First-principles data

Crystal	Method	Remark	Exchange rate per path for step descent at 400 °C [s⁻¹]
lone Bi adatom on stepped Pd(111) at the B step (triangular microfacet)	transition-state theory on r2SCAN+rVV10 with PBEsol's prefactor	this method missed its lab check on barriers; the slab's magnetism may be an artefact; the prefactor is assumed, and may be tenfold off; only a scale, as the barrier is under 3 kT	9.5e+10